We ran r2SCAN+rVV10 on the added Ni atom (originally bonded to 3 Ni) carrying 2 tfac (tfac = trifluoroacetylacetonate) on Ni(111) (one adatom) (cell area 1.30 nm²) (remark: crowded by its periodic images) and found that its Bader charge of the Ni atom is 0.99 e, its total ligand charge from Bader analysis is -2.74 e, its outward displacement of the Ni atom is 0.24 angstrom, its minimum Ni-surface bond length is 2.45 angstrom and its number of bonds still linking the Ni atom to the surface is 2.